First-principles data

A freestanding (110) thin film (t = 0.84 nm) of ZrSi2 (space group No. 63) (14 atomic planes thick, silicon outermost on each side, initially 0.37 Å from the silicon plane beneath) was studied in PBEsol on rescaled r²SCAN geometries, where its density of states at the Fermi level equals 0.406 states/(eV atom).

Random substitution of carbon by fluorine in WC (space group No. 187) (C-site fraction 6%, overall site fraction 2.9/100) was studied in LDA on PBEsol geometries, where its density of states at the Fermi level equals 0.26 states/(eV atom).